{"compound": "BiMg2", "space_group": "I4/mmm", "method": "HSE06 hybrid DFT", "computed band gap with spin-orbit coupling [eV]": 0.00}
{"compound": "Ir2Rh5Zn", "space_group": "I4/mmm", "method": "r2SCAN meta-GGA", "computed band gap with spin-orbit coupling [eV]": 0.00}